Simulation summary

Formula, Space group, System, Method, Remark, Result
(11-20)-oriented MgLa2SnO6 surface, "R-3, rhombohedral", film thickness 8.5 Å, hybrid DFT (HSE06), -, mean distance to the nearest neighbour 2.074 Å; distance between the film's outermost nuclei 7.750 Å; shortest distance between two atoms 1.977 Å
(10-11)-oriented Co3Cu2 surface, "R-3m, rhombohedral", film thickness 6.4 Å, optB88-vdW, -, density of states within about 0.2 eV of the Fermi level 1.053 states/eV per atom; spin polarisation near the Fermi level -71.01 %; largest spin moment on one atom 1.822 μB
La6NO5, C2/m, "(010) surface, 16.3 Å film", DFT (PBEsol), -, density of states within about 0.2 eV of the Fermi level 0.565 states/eV per atom
(11-20)-oriented RbNaTlBi surface, "R3m, rhombohedral", film thickness 10.6 Å, DFT-LDA, doubtful: it includes the strain energy of another functional's geometry, surface energy 0.36 J/m²
HfTi2C2N, "P3m1, trigonal", "neutral antisite nitrogen on the carbon sublattice (next to 6 Ti), cell size N_atoms = 54", DFT (r2SCAN), -, density of states within about 0.4 eV of the Fermi level 0.225 states/eV per atom
(001)-oriented LuVO3 surface, "Pnma, orthorhombic", film thickness 10.3 Å, hybrid DFT (HSE06), -, largest spin moment on one atom 1.632 μB
V2Te3, "R-3, rhombohedral", -, hybrid DFT (HSE06), not the ground state; doubtful: the cell isn't fully relaxed, density of states within about 0.4 eV of the Fermi level 0.346 states/eV per atom; spin polarisation near the Fermi level 58.72 %; largest spin moment on one atom 2.533 μB
SrO4Cl2, "Ccce, orthorhombic", "atomically thin sheet, 2 monolayers", vdW-DF3-opt2, -, ionization energy 4.81 eV
Pb4SnZnTe6, "P1, triclinic", "neutral antisite tin on the lead sublattice (site 4 of 4), cell size N_atoms = 36", DFT (PBEsol), -, mean outward shift of the defect site's first shell of neighbours -0.033 Å; largest shift of a host atom 0.057 Å
CoPt2, I41/amd, -, DFT (PBEsol), -, lattice constant a 3.794 Å; lattice constant c 22.86 Å; density 18.13 g/cm³; mean distance to the nearest neighbour 2.627 Å; shortest distance between two atoms 2.591 Å
(010)-oriented YHOSe surface, "P21/m, monoclinic", film thickness 5.9 Å, HISS, -, electron affinity 1.95 eV
La6NSe3S2, C2/m, -, r2SCAN+D4+SOC, -, density of states within about 0.4 eV of the Fermi level 0.423 states/eV per atom